Computed values

We ran r2SCAN on a thin (010)-oriented layer of CrRh2 (~14 Å slab cut parallel to {10-10} of the hexagonal parent structure, with Ir occupying the outermost Rh sites) and found that its DOS within ~0.2 eV of EF is 1.206 states/eV per atom.
We ran LDA on a (100)-oriented surface of ZrTiSi2 (Pmn21, no. 31) (slab thickness = 7.4 Å) and found that its DOS within ~0.2 eV of EF is 0.623 states/eV per atom.
We ran WC on a (110)-oriented surface of Sc2IrPt (P4/mmm, no. 123) (slab thickness = 6.8 Å) (remark: doubtful: it includes the strain energy of another functional's geometry) and found that its surface formation energy is 1.64 J/m².
When Hg3Zn12S3As2Se10 (Cm, no. 8) (dopants far apart) is calculated with r2SCAN+D4 (remark: doubtful: the reference from which the result counts may be unsound), the pair binding energy (negative = bound) is -0.307 eV.
We ran PET-OMat-S (machine-learned potential) on As replacing Pt in isoferroplatinum (FePt3) (1-in-24 replacement) (remark: not the ground state) and found that its substitution energy is 0.60 eV.
We ran LDA on substitutional W in hexagonal diamond silicon (P63/mmc, no. 194) (1-in-36 replacement) (remark: doubtful: it includes the strain energy of another functional's geometry) and found that its substitution energy is 4.15 eV.
We ran r2SCAN+SOC on Mg2Ga3AlO8 (C2/m, no. 12) and found that its computed largest energy gap near the Fermi level is 3.777 eV and its computed E_LUMO − E_HOMO is 3.777 eV.
When a (010)-oriented surface of Ru2Co3Ni2 (Cm, no. 8) (slab thickness = 7.1 Å) is calculated with HSE06, the DOS within ~0.2 eV of EF is 0.245 states/eV per atom, the spin polarisation near the Fermi level is -19.55 % and the max. atomic spin moment ms is 2.291 μB.
When a thin (100)-oriented layer of TaW4Mo4 (thickness: approx. 10 Å, indexing: ordered cell, substitution: Ti for outermost Mo) is calculated with PBEsol, the average nearest-neighbor distance is 2.682 Å, the out-of-plane distance between the outermost atoms is 7.886 Å and the separation between a replacement atom and the closest atom in the rest of the thin film is 2.692 Å.
We ran HLE16 on a (010)-oriented surface of MgHg2Te3 (Imm2, no. 44) (slab thickness = 13.8 Å) and found that its ionization potential is 6.77 eV.
We ran mBJ on neutral interstitial N in InGa6N7 (R3, no. 146) (simulation box of 28 atoms) and found that its net spin magnetic moment per cell is 1 μB and its max. atomic spin moment ms is 0.462 μB.
We ran HSE06 on a (10-10) film of ScPd2Sn (about 12 Å thick (on the ordered crystal's own axes), with Ni for the outermost Pd) and found that its E_vac − EF is 3.75 eV.
We ran HSE06 on a (001)-oriented surface of Cs4RuO4 (I4/m, no. 87) (slab thickness = 8.8 Å) (remark: not the ground state) and found that its average nearest-neighbor distance is 2.243 Å, its z_max − z_min of the slab's atomic positions is 6.170 Å and its shortest nearest-neighbor distance is 1.885 Å.
When MoIr6Ga (P4/mmm, no. 123) is calculated with PET-MAD-S 1.6 (machine-learned potential), the elastic stiffness constant C44 is 205.8 GPa, the Γ-point frequency of the computational cell's topmost phonon branch is 214.9 cm^-1, the Poisson's ratio (Voigt–Reuss–Hill average) is 0.268, the polycrystalline longitudinal sound velocity is 4.897 km s⁻¹, the vt (polycrystal) is 2.758 km s⁻¹ and the Debye temperature from elastic constants is 375.8 K.
We ran PBEsol+DMFT on copper metasilicate (Pmma, no. 51) (remark: not the ground state) and found that its largest local d moment surviving at long times in the paramagnet is 0.867 μB and its max. instantaneous d moment is 0.942 μB.
We ran r2SCAN on Sb replacing Si in A15 trichromium silicide (1-in-8 replacement) and found that its lattice parameter a is 4.509 Å, its mean dopant-site bond length (CN = 12) is 2.612 Å and its atomic volume change ΔΩ/Ω0 is 2.490 %.
We ran HSE06 on a neutral S vacancy (next to 2 Mo and 1 V) in Mo3VS4Te4 (Imm2) (24-atom cell, from the pure elements) (remark: doubtful: it includes the strain energy of another functional's geometry) and found that its energy of formation is 2.60 eV.
We ran MACE-MPA-0+D3(BJ) (machine-learned potential) on neutral interstitial Br in PbBrI (R-3m, no. 166) (24-atom supercell, referenced to the pure elements) and found that its energy of formation is -0.35 eV.
When the (11-20) surface of Nb4InC2Se (P-6m2) (4.8 Å film) is calculated with r2SCAN, the DOS within ~0.2 eV of EF is 0.462 states/eV per atom.
When the (11-20) surface of Ti2SnN (R3m) (6.1 Å film) is calculated with HSE06, the computed energy gap is 0.00 eV.
We ran HSE12 on a thin (110)-oriented layer of Mg4ZnGa (≈12 Å thick, Ga → Si substitution at the outermost Ga sites) and found that its computed energy gap is 0.00 eV.
When a (110) film of IrCu (about 8 Å thick ({110} on the underlying tetragonal axes), with Ag for the outermost Cu) is calculated with HSE06, the E_vac − EF is 4.93 eV.
When the neutral vanadium vacancy in scheelite-type yttrium orthovanadate (24-atom supercell, referenced to the pure elements) is calculated with PBEsol, the energy of formation is 16.39 eV.
When Tl substituting for Al in Zr2AgAl (P4/mmm) (1 in 8) is calculated with PET-MAD-S 1.6 (machine-learned potential), the substitution energy is 1.16 eV.
We ran HSE06 on the (110) surface of Cu2HfS3 (C2/m) (10.8 Å film) and found that its computed minimum direct band gap is 1.828 eV.
We ran PET-OMat-S (machine-learned potential) on CoNiB2 (Pmc21, no. 26) and found that its G_VRH is 119.2 GPa, its Young's modulus E in the Hill approximation is 312.8 GPa, its Γ-point frequency of the computational cell's topmost phonon branch is 721.7 cm^-1, its ΔE_mix vs. Pnma CoB and Pnma NiB is -3.013 meV per atom, its Poisson's ratio (Voigt–Reuss–Hill average) is 0.313 and its polycrystalline longitudinal sound velocity is 7.722 km s⁻¹.
When a neutral interstitial C atom in SrW4O12 (Im-3m, no. 229) (34-atom supercell, referenced to the pure elements) is calculated with r2SCAN (remark: doubtful: the cell's symmetry or starting geometry may have kept it from a lower structure), the energy of formation is 9.28 eV.
When P substituting for O (next to 3 Sn) in Mn2Sn3O8 (C2/m) (1 in 16) is calculated with HSE06 (remark: doubtful), the computed largest energy gap near the Fermi level is 1.624 eV.
We ran SG4 on Ni replacing Pt in A15 Nb3Pt (1-in-8 replacement) and found that its DOS within ~0.4 eV of EF is 1.106 states/eV per atom.
We ran LDA on a (11-20)-oriented surface of Cd5STe4 (R3m, no. 160) (slab thickness = 9.0 Å) and found that its ionization potential is 5.55 eV.
When a (10-10)-oriented surface of Ti2PtAl3 (P63/mmc, no. 194) (slab thickness = 4.5 Å) is calculated with MACE-MPA-0 (machine-learned potential), the surface formation energy is 1.58 J/m².
When Ir4Ni5 (I4/mmm) is calculated with r2SCAN-L, the DOS within ~0.2 eV of EF is 1.566 states/eV per atom.